First-principles data

r2SCAN meta-GGA predicts that NbMnRu2 [P4/mmm] has an electronic density of states near the Fermi level (within about 0.4 eV) of 0.526 states/eV per atom, a spin polarization around the Fermi energy of 56.77 % and a highest spin moment of any atom of 3.788 μB.

TASK gives Br substituting for O (site 1 of 2) in SiO2 [P6322] (1 in 24) a net spin magnetization integrated over the cell of 1.002 μB and a highest spin moment of any atom of 0.222 μB.

MS0 gives nitrogen incorporated on the oxygen sublattice (N_O) (site 14 of 15) in Magnéli phase Ti8O15 (1 out of 30) (remark: doubtful: it includes the strain energy of another functional's geometry) a substitution energy of 3.13 eV.

r2SCAN+SOC gives the (010) surface of TiTaMo4 [Cmmm] (4.8 Å film) (remark: doubtful) an electronic density of states near the Fermi level (within about 0.2 eV) of 1.786 states/eV per atom.

vdW-DF3-opt1 predicts that neutral palladium on the silver site (Pd_Ag) in CaPd2Ag4 [I4/mmm] (cell size N_atoms = 28) has an electronic density of states near the Fermi level (within about 0.4 eV) of 0.366 states/eV per atom.

optPBE-vdW predicts that CsKPt2O4 [Amm2] has an electronic density of states near the Fermi level (within about 0.2 eV) of 0.594 states/eV per atom.

r2SCAN meta-GGA predicts that niobium incorporated on the titanium sublattice (Nb_Ti) in Cr2TiTa2C5 [R3m] (1 out of 4) (remark: not the ground state) has an a of 3.110 Å, a c lattice constant of 36.62 Å, a ⟨dNN⟩ (dopant site, 6-fold coordination) of 2.207 Å and a relative change in volume per atom of 0.656 %.

HSE06 hybrid DFT predicts that a neutral germanium vacancy (V_Ge) (next to 5 Ge, 4 Nb and 1 Ti) in TiNb2Ge6 [C222] (36-atom cell, μi = μi(pure element)) (remark: doubtful: it includes the strain energy of another functional's geometry) has a defect formation energy of 2.20 eV.

r2SCAN+rVV10 gives a neutral tantalum vacancy (V_Ta) in TaCoAl5 [P4/mmm] (28-atom cell, μi = μi(pure element)) a defect formation energy of 0.14 eV.

PET-OMat-S (machine-learned potential) predicts that CaIr2SiGe [I4mm] has an atomic volume of 17.6 Å^3/atom.

DFT (PBEsol) predicts that a (11-20)-oriented RbTmO2 surface [R-3m] (3.4 Å thick film) has a net spin moment of 0.50 μB/atom.

r2SCAN meta-GGA gives neutral tin on the niobium site (Sn_Nb) (site 5 of 6) in Nb14PtSn [Cmmm] (cell size N_atoms = 32) an electronic density of states near the Fermi level (within about 0.4 eV) of 0.882 states/eV per atom.